Simulation summary

Formula; Symmetry; Theory; Result
tetragonal PbMg₄P₂As₂; P4/mmm; PET-OMat-S (machine-learned potential); "c44 4.09 GPa; ν_VRH 0.326"
Fe2CrCSn; P4/mmm; MACE-MPA-0 (machine-learned potential); "c44 64.31 GPa; ν_VRH 0.267; longitudinal sound speed in the polycrystalline material 5.762 km/s; polycrystalline shear wave velocity 3.247 km/s; θD from the mean sound velocity 470.4 K"
trigonal Nb₂SrO₆; P3̄1m; SevenNet-0 (machine-learned potential); "c44 30.66 GPa; ν_VRH 0.323; longitudinal sound speed in the polycrystalline material 5.372 km/s; polycrystalline shear wave velocity 2.749 km/s; θD from the mean sound velocity 372.3 K"
MoFe8; I4/mmm; PET-OMat-S (machine-learned potential); "c44 139.1 GPa; ν_VRH 0.131; longitudinal sound speed in the polycrystalline material 4.260 km/s; polycrystalline shear wave velocity 2.777 km/s; θD from the mean sound velocity 405.8 K"